Computed values

[DFT (PBE)] ScCrC2 (Pmmn): net magnetic moment μ = 0.2 μB per atom
[r2SCAN meta-GGA] Li2AgBiO4 (C2/m, no. 12): net magnetic moment μ = 0.0 μB per atom
[r2SCAN meta-GGA] La2Cu2O5 (P4_2/m, no. 84): net magnetic moment μ = 0.0 μB per atom
[DFT (PBEsol)] Sr2Cu2O5 (Pmma, no. 51): net magnetic moment μ = 0.0 μB per atom
[r2SCAN meta-GGA] Cs2HgSn (P-4m2, no. 115): net magnetic moment μ = 0.0 μB per atom
[r2SCAN+rVV10] KCuMoS4 (I-4, no. 82): net magnetic moment μ = 0.0 μB per atom
[DFT (PBE)] KOs2O6 (Fm-3m, no. 225): net magnetic moment μ = 0.0 μB per atom
[r2SCAN meta-GGA] double perovskite Cs2AgAsCl6 (Fm-3m, no. 225): net magnetic moment μ = 0.0 μB per atom
[HSEsol] Cs2CuAuCl6 (I4/mmm, no. 139): net magnetic moment μ = 0.0 μB per atom
[r2SCAN+rVV10] Cu3SiBS5 (P1, no. 1): net magnetic moment μ = 0.0 μB per atom
[r2SCAN+rVV10] CaEu2H6 (P-6, no. 174): net magnetic moment μ = 1.6 μB per atom
[r2SCAN+U] ZnMn4Fe2O7 (P-1): net magnetic moment μ = 0.0 μB per atom
[DFT (PBEsol)] Li6Sb4S9 (C2/m): net magnetic moment μ = 0.0 μB per atom
[DFT (PBE)] Zr2CrCd3 (Pc, no. 7): net magnetic moment μ = 0.0 μB per atom
[r2SCAN meta-GGA] RbLiS (P4/nmm, no. 129): net magnetic moment μ = 0.0 μB per atom
[r2SCAN meta-GGA] TaVN2 (P63/mmc): net magnetic moment μ = 0.0 μB per atom
[DFT (PBE)] strontium thioaluminate (SrAl2S4) (I-4, no. 82): net magnetic moment μ = 0.0 μB per atom
[r2SCAN meta-GGA] CsAlTe2 (I4/mcm, no. 140): net magnetic moment μ = 0.0 μB per atom
[r2SCAN+U+rVV10] CsMnBrCl3 (Cmcm, no. 63) (remark: the magnetic order is undecided): net magnetic moment μ = 0.7 μB per atom
[r2SCAN+U] KNiO2 (I-42d, no. 122): net magnetic moment μ = 0.0 μB per atom
[r2SCAN meta-GGA] Pb2TiReO6 (I4/m, no. 87): net magnetic moment μ = 0.0 μB per atom
[r2SCAN meta-GGA] lithium disilicate (Li2Si2O5) (P-4, no. 81): net magnetic moment μ = 0.0 μB per atom
[r2SCAN meta-GGA] Ti6Ru9Sn4 (I-4): net magnetic moment μ = 0.0 μB per atom
[r2SCAN+rVV10] CsMn4As3 (P-3m1, no. 164): net magnetic moment μ = 0.0 μB per atom
[DFT (PBE)] NbRhP (Pnma, no. 62): net magnetic moment μ = 0.0 μB per atom
[r2SCAN meta-GGA] Heusler ScAg2In: net magnetic moment μ = 0.0 μB per atom
[DFT (PBE)] Mn2Si2P (P-4c2, no. 116): net magnetic moment μ = 0.2 μB per atom
[r2SCAN meta-GGA] NaMgAlI6 (P-1, no. 2): net magnetic moment μ = 0.0 μB per atom
[r2SCAN meta-GGA] Ta5Pd2H5 (I4mm, no. 107): net magnetic moment μ = 0.0 μB per atom
[DFT (PBE)] WFe2Be (Fm-3m): net magnetic moment μ = 0.0 μB per atom
[r2SCAN meta-GGA] Cs7FeO2 (P3): net magnetic moment μ = 0.0 μB per atom
[HSE06 hybrid DFT] BaSr2F6 (P-3m1, no. 164): net magnetic moment μ = 0.0 μB per atom